Simulation summary

the intermediate in the aqueous oxidation of the Si-H bond of Si(SiH3)2F-H (a cluster model of silicon) by peracetic acid with HF, 3 further explicit waters, etchant at 1 mol/L, its parts already together, multistep oxidation; at this point: adduct
functional: ωB97M-V/SMD//B3LYP-D4
WBI of the Si–H bond to the leaving group: 0.89
intrinsic atomic orbital (IAO) charge on the Si center: 0.74 e
IAO partial charge of the leaving hydrogen atom: -0.17 e
Wiberg bond index of the newly formed Si–O bond: 0.35

SiF3CH3* → CH3* + SiF3* on the Mo/Si-terminated tetragonal MoSi2(110) surface
functional: r²SCAN+rVV10//rev-vdW-DF2
remark: not checked against measurements
ΔE of reaction with adsorbates at infinite separation: -0.08 eV

substitutional Co (on Ti) at the (131) twin interface in Strukturbericht C54 TiSi2, 1.37 solute atoms per nm², axes named a < b < c
functional: LAK + Landauer transport
remark: the same calculation in r2SCAN missed its lab check on pure metals' clean boundaries; may not be converged
ΔRA relative to the clean boundary: 0.070 fΩ m²
RA: 1.98 fΩ m²
electron reflection coefficient R (mean): 55.4 %
specific Landauer conductance (per unit area): 0.2799 ×10¹⁵ S/m²

dissociation of adsorbed HCOOH into adsorbed CHOH and O on Rh(211) with 1.7 preadsorbed Cp ligands per nm², surface cell area 1.78 nm²
functional: RPBE//rev-vdW-DF2
remark: the barrier may be too high, as the path starts above the reactants' lowest state; the search may have missed a lower arrangement of the layer
activation energy from the adsorbed reactant: 1.46 eV
Ea,rev (from separately adsorbed products): 1.72 eV

wurtzite AlN alloyed with Zn and Sn at 25% and 25% of the cation sites, respectively, zero external stress, single Al24Zn12Sn12N48 SQS cell, lowest-lying free (unconstrained) switching path found, 48-f.u. cell
functional: r²SCAN+rVV10
remark: not checked against measurements
polarisation switching barrier: 90.5 meV per formula unit

Ni3Al (trinickel aluminide) (space group Pm-3m), Br at a vacancy trap on the Al sublattice, relative to the defect-free crystal, Br adjacent to 12 Ni, HBr as Br source and H2 as by-product, pure Al as reservoir for the removed Al
functional: r2SCAN meta-GGA
remark: not checked against measurements; run without spin, though r2SCAN would give the crystal moments
energy of solution ΔE_sol (ZPE not included): 4.87 eV
E_sol (with ZPE): 4.86 eV

BN (boron nitride), recoil event initiated on the nitrogen sublattice, hexagonal BN structure, bonded to 3 B, 192-atom cell at 0 K, at r2SCAN+rVV10's lattice, kicked about 3° off [-1010], 3° from pointing at a bonded neighbour, on a line that passes 0.1 Å from the B atom 1.4 Å ahead, one trajectory after a recoil of 88.7 eV
functional: r²SCAN molecular dynamics
excess potential energy over the defect-free crystal at t = 291.76 fs: 22.97 eV

H-occupied O vacancy in amorphous In-La oxide with In:La = 5:1, electron chemical potential at the CBM, 5 sampled sites that can bind excess electrons
functional: HSE06 hybrid DFT
remark: a learned potential made the glass; not checked against measurements
proportion of sites with a stable charge of +1: 100 %

NbB2 (niobium diboride) (space group P6/mmm), tin diffusion via vacancies, substitutional on the Nb site, paired with V_Nb
functional: RPBE on r²SCAN geometries
remark: not checked against measurements
impurity–vacancy binding energy (positive if attractive): 0.39 eV

[Ti(C3H5O3)(OH)(H2O)3]²⁺(aq), distorted octahedral, singlet, ligand bound by 1 alcohol O and 1 carboxyl O, protonated at carboxyl O; ligand, in any protonation state: L-lactate
functional: ωB97M-V/SMD//B3LYP-D4 with no outer waters
Ti–O(ligand alcohol) Wiberg bond index: 1.11
Wiberg bond index (WBI) for Ti–O(carboxyl): 0.29
Wiberg bond index (WBI) between Ti and the hydroxo ligand: 1.26
smallest Wiberg bond order among the Ti–OH2 bonds: 0.36
WBI_max(Ti–OH₂): 0.40

B1 magnesia, gold dopant on a magnesium site (Au_Mg), charge 0, spin 1/2, about D4h symmetry, nucleus: Mg with 6 O at 1.93 to 2.13 Å, 4.3 Å from the atom with the most spin, mean of 2 alike
functional: DD-PBE0 on HSE06 geometries
e²qQ/h for ²⁵Mg: -11.1 MHz
atomic spin population (Voronoi partitioning): -0.001 electrons

GaAlSb2 (space group P-4m2), S on Sb's site, an ordered alloy, with the pure elements as reservoirs
functional: rev-vdW-DF2 with HSE06 band edges
remark: not checked against measurements
ΔHf (EF = E_VBM + Eg/2): -0.67 eV
favoured charge state with the Fermi energy at the middle of the band gap: 1 e

HfZrO4 (HZO) (space group Pc), lanthanum–tantalum complex (La_Hf–Ta_Hf), polar orthorhombic phase, alternating Hf/Zr (001) layers, charge state -2
functional: r2SCAN meta-GGA
remark: such values missed their lab check; the ground state's spin is unsure
O 1s BE(defective) − BE(pristine), initial state only, single atom, higher-valued of 2 kinds of site at 4.0 Å from the defect centre: -0.27 eV
defect-induced change in the 1s binding energy of one oxygen atom 4.1 Å from the center of the defect (initial-state model, relative to the perfect crystal): -0.51 eV

bare monoclinic ZrO2(-111), S atom (in ClOS; bonded to O and Cl, and to O of the surface) of reacted SOCl2 (split into ClOS (on O and Zr) and Cl (on Zr)), coverage 0.75 per nm²
functional: HSE06 ΔSCF on r²SCAN+rVV10 geometries
remark: not checked against measurements; other products may be lower; less sure, as electrons probably drifted into a level that the hole pulls down
S 2p3/2 core-level binding energy shift ΔEB referenced to S coordinated by O and 2 Cl in the free SOCl2 molecule: -1.64 eV

4H-SiC(000-1), with one H on each top C atom, etch step (*Si)3CH + NF2(g) → (*Si)3C• + NHF2(g) (NF2• taking H), 0.98 nm² cell
functional: HSE06-D3(BJ)//r²SCAN+rVV10 with a CCSD(T) cluster correction
remark: this method missed its lab check on barriers; its electronic state is in doubt; on the hexagonally stacked one of this polytype's two terraces; semilocal DFT tends to lower or remove radicals' barriers
activation energy from the adsorbed state: 1.01 eV
ΔE_overall (maximum of later-state minus earlier-state energy, incl. desorption): 1.22 eV

bulk Fe (space group Im-3m), etch reaction Fe(s) + 2 HCl(g) + NH3(g) → FeCl2(NH3)(g) + H2(g)
functional: RPBE//r²SCAN+rVV10
remark: only r2SCAN+rVV10 has a lab check's verdict
energy change of the overall reaction per etched atom: -0.47 eV